DFT results

With rev-vdW-DF2, we obtain for Sb substituting for Te in TiSeTe [P-6m2] (1 in 8) a unit cell dimension a of 3.538 Å, a c of 13.32 Å, a mean dopant–neighbour distance over the 3 closest atoms of 2.921 Å and a ΔV_atom/V_atom of -1.352 %.
With DFT (PBE), we obtain for In3GaN4 [P3m1] a unit cell dimension a of 3.494 Å and a c of 11.38 Å.
With DFT (PBEsol), we obtain for a sheet of ordered NbSe0.5Te1.5 a unit cell dimension a of 3.550 Å, a lattice constant b of 6.215 Å, an average nearest-neighbor distance of 2.671 Å, a height difference Δz between the highest and lowest atoms of 3.770 Å and a mean interatomic distance between selenium and its 3 nearest neighbouring atoms of 2.561 Å.
With DFT (PBE), we obtain for Mg substituting for Ga in InGaN2 [P3m1] (1 in 9) a unit cell dimension a of 3.402 Å, a c of 5.575 Å, a mean dopant–neighbour distance over the 4 closest atoms of 2.125 Å and a ΔV_atom/V_atom of 0.475 %.
With DFT (PBE), we obtain for tetragonal ordered SrHf0.5Ti0.5O3 [I4/m, tetragonal] a unit cell dimension a of 5.670 Å and a c of 8.121 Å.
With DFT (r2SCAN), we obtain for trigonal In2AlP2As [P3m1, trigonal] a unit cell dimension a of 4.116 Å and a c of 10.11 Å.
With DFT (PBEsol), we obtain for Be_Al (site 5 of 6) in trigonal Al6PAs5 [P3m1, trigonal] (1 in 18) a unit cell dimension a of 3.974 Å, a c of 19.42 Å, a mean dopant–neighbour distance over the 4 closest atoms of 2.274 Å and a ΔV_atom/V_atom of -1.569 %.
With DFT (PBE), we obtain for rhombohedral Al5N2PAs2 [R3m, rhombohedral] a unit cell dimension a of 3.640 Å and a c of 45.44 Å.
Calculations on Si_Al in cubic RhAl2 [Fm-3m, cubic] (1 in 16) with DFT (r2SCAN) yield a unit cell dimension a of 5.812 Å, a mean dopant–neighbour distance over the 4 closest atoms of 2.427 Å and a ΔV_atom/V_atom of -0.711 %.
As measured, SnSe2 (P-3m1) has a = 3.81, c = 6.14 Å (single crystal) and a density of 6.01 g/cm³ (trigonal). With PBE+D3(BJ), we obtain for 1T-tin(IV) selenide a unit cell dimension a of 3.840 Å, a c of 6.010 Å, a ρ of 5.985 g/cc, an average nearest-neighbor distance of 2.730 Å and a mean spacing of neighbouring layers of 6.010 Å.
Calculations on S substituting for C in HfC [I4/mmm] (under +0.5% of biaxial strain in the (001) plane, 1 in 16) with DFT (PBEsol) yield a unit cell dimension a of 3.272 Å, a c of 4.645 Å, a mean dopant–neighbour distance over the 6 closest atoms of 2.440 Å and a ΔV_atom/V_atom of 1.063 %.
Calculations on Ge substituting for As in Al2PAs [R3m] (1 in 7) with DFT (PBEsol) yield a unit cell dimension a of 3.929 Å, a c of 19.49 Å, a mean dopant–neighbour distance over the 4 closest atoms of 2.436 Å and a ΔV_atom/V_atom of 0.280 %.